{"compound": "Ca₂Ag₃Ga₃", "space_group": "Pm", "system": "-1.5% (010) biaxial strain", "method": "PBEsol", "density of states N(E) averaged over approximately EF ± 0.2 eV [states/eV per atom]": 0.471}
{"compound": "InBNAs", "space_group": "P3m1", "system": "in the InBNP lattice", "method": "LDA", "density of states N(E) averaged over approximately EF ± 0.2 eV [states/eV per atom]": 0.363}
{"compound": "Mn2AlAs3", "space_group": "P-6m2", "system": "at 9 GPa", "method": "PBE", "density of states N(E) averaged over approximately EF ± 0.2 eV [states/eV per atom]": 0.640, "highest spin magnetic moment among all atomic sites [Bohr magnetons]": 0.000}
{"compound": "CrTaC2", "space_group": "R-3m", "method": "rSCAN", "density of states N(E) averaged over approximately EF ± 0.2 eV [states/eV per atom]": 0.341, "⟨vF⟩ [10⁵ m/s]": 5.015, "spin polarisation of the electronic states near the Fermi level [%]": 33.29, "highest spin magnetic moment among all atomic sites [Bohr magnetons]": 2.474}
{"compound": "VZn2Al", "space_group": "P4/mmm", "system": "-3% biaxial strain in the (100) plane", "method": "PBE", "density of states N(E) averaged over approximately EF ± 0.2 eV [states/eV per atom]": 0.343, "⟨vF⟩ [10⁵ m/s]": 4.337, "E_strain [meV atom⁻¹]": 21.63, "average in-plane stress (tensile positive) [GPa]": -8.391}
{"compound": "LaFe₃Si₂", "space_group": "P6/mmm", "system": "in the LaRu₃Si₂ lattice", "method": "WC", "density of states N(E) averaged over approximately EF ± 0.2 eV [states/eV per atom]": 1.079, "spin polarisation of the electronic states near the Fermi level [%]": -50.41, "highest spin magnetic moment among all atomic sites [Bohr magnetons]": 1.375}
{"compound": "NaCl-type LaAs", "method": "PBEsol", "remark": "doubtful", "density of states N(E) averaged over approximately EF ± 0.2 eV [states/eV per atom]": 0.116}
{"compound": "half-Heusler MgNiBi", "space_group": "F-43m", "method": "PW91", "density of states N(E) averaged over approximately EF ± 0.2 eV [states/eV per atom]": 0.500, "⟨vF⟩ [10⁵ m/s]": 6.477}